[r2SCAN+rVV10] Rh(111) whose terrace holds 4.0 F atoms per nm², etch step *RhF3 + *F → RhF4(g) (the Rh is an adatom, and takes F from the terrace), 0.99 nm^2 surface supercell (remark: not checked against measurements; r2SCAN+rVV10's magnetism here may be an artefact; the open-shell product is less sure): energy of reaction with the products at infinite separation = 3.83 eV, energy change on desorption of the gaseous product = 4.20 eV, product desorption energy, starting from its lowest-energy adsorption mode found = 4.35 eV
[rev-vdW-DF2//r2SCAN+rVV10] SiO2(101) (α-cristobalite, OCH3 coverage 4.9 nm⁻²), reaction OMe* + SiMe3(NMe2) → NMe2* + SiMe3(OMe) (SiMe3(NMe2) = (dimethylamino)trimethylsilane), simulation cell cross-section 1.63 nm² (remark: not checked against measurements): energy of the adsorbed products relative to the separated reactants = -0.34 eV, energy of the separated products relative to the separated reactants = 0.06 eV, gaseous product desorption energy = 0.40 eV
[r2SCAN+rVV10] bare Cu(111), reaction aniline → C6H6N* + H* (by C-H scission), 0.88 nm² cell (remark: not checked against measurements): energy of the adsorbed products relative to the separated reactants = -0.48 eV
[optB88-vdW//rev-vdW-DF2] CH3CH* + O* -> CH2CH* + OH* on Ru (10-11) (remark: not checked against measurements): energy change of the surface reaction, each species adsorbed on its own = 0.36 eV
[RPBE//r2SCAN+rVV10] hydroxylated monoclinic HfO2(-111) surface with terminal and bridging OH densities of 2.3 and 2.3 nm⁻², respectively, reaction O-H* + (O)2Hf(C5H5)(NMe2)* → (O)3Hf(C5H5)* + HNMe2 (later ligand exchange; following O-H* + HfCp(NMe2)3 → O-Hf(C5H5)(NMe2)2* + HNMe2 and then O-H* + O-Hf(C5H5)(NMe2)2* → (O)2Hf(C5H5)(NMe2)* + HNMe2; the grafted Hf is bonded to three O of the surface), periodic surface cell, 1.31 nm² (remark: not checked against measurements): overall reaction energy, products separated = -0.09 eV, reaction energy with products still adsorbed = -0.21 eV, ΔE_des of the gaseous product = 0.12 eV
[r2SCAN+rVV10//rev-vdW-DF2] MoOCl4(a) + H(a) → MoOCl3(a) + HCl(a) reaction on the Si-terminated (10-11) slab of hexagonal MoSi2 (remark: this method puts whole depositions too far uphill): energy change of the surface reaction, each species adsorbed on its own = 1.09 eV
[RPBE//rev-vdW-DF2] SiCl2(a) → SiCl(a) + Cl(a) on the W(110) facet (remark: not checked against measurements): energy change of the surface reaction, each species adsorbed on its own = -1.43 eV
[r2SCAN+rVV10//rev-vdW-DF2] F atom transfer from adsorbed SiF3CH3 to the Si-terminated C54-TiSi2(111) surface, leaving SiF2CH3* (remark: not checked against measurements): energy change of the surface reaction, each species adsorbed on its own = 0.32 eV
[optB88-vdW//rev-vdW-DF2] HCHO(ads) → HCO(ads) + H(ads) on Si-terminated tetragonal WSi2(112) (remark: not checked against measurements): energy change of the surface reaction, each species adsorbed on its own = 0.17 eV
[rev-vdW-DF2//r2SCAN+rVV10] Cu2O(100) with a bridging OH density of 5.6 nm⁻², as a model of the native oxide on Cu, reaction Hf(NMe2)4 → Hf(NMe2)3* + NMe2* (Hf(NMe2)4 = tetrakis(dimethylamido)hafnium) at a full inhibitor layer of bis(dimethylamino)dimethylsilane (bound by SiMe2(NMe2)2 + H* → SiC4H12N* + C2H7N; 1.4 per nm²), simulation cell cross-section 1.43 nm² (remark: not checked against measurements; in the adsorbed product the ligand only bridges to the surface): energy of the adsorbed products relative to the separated reactants = 1.02 eV
[rev-vdW-DF2] reaction Mo((CH3)3CN)2(N(CH3)2)2(NH2)* + H* → Mo((CH3)3CN)2(N(CH3)2)(NH2)* + HN(CH3)2* on Mo/N-terminated β-Mo2N(001) (remark: this method puts whole depositions too far uphill): energy change of the surface reaction, each species adsorbed on its own = -1.82 eV
[optB88-vdW//rev-vdW-DF2] c-C5(ads) → CCCCC(ads) on Ir(211), ring-C5: a ring of bare carbon atoms (remark: not checked against measurements): energy change of the surface reaction, each species adsorbed on its own = -1.62 eV
[RPBE//rev-vdW-DF2] the reaction CH2NH2* → CH2* + NH2* on Si-terminated NbSi2(10-12) (remark: not checked against measurements): energy change of the surface reaction, each species adsorbed on its own = -0.88 eV
[r2SCAN+rVV10] clean Mo(110) surface, reaction MoO2Cl2 → MoO2Cl* + Cl* at a full inhibitor layer of benzaldehyde (bound by benzaldehyde → C7H5O* + ½ H2; 2.0 per nm²), simulation cell cross-section 1.54 nm² (remark: not checked against measurements; the inhibitors move aside, over an unknown barrier): energy of the adsorbed products relative to the separated reactants = -1.50 eV
[optB88-vdW//rev-vdW-DF2] reaction CoH* → Co* + H* on the Co/Si-terminated CoSi(100) surface (remark: this method puts whole depositions too far uphill): energy change of the surface reaction, each species adsorbed on its own = 0.42 eV
[optB88-vdW//rev-vdW-DF2] the reaction SiI2CH2CHCH2* → SiICH2CHCH2* + I* on Si-terminated CoSi2(111) (remark: not checked against measurements): energy change of the surface reaction, each species adsorbed on its own = -0.26 eV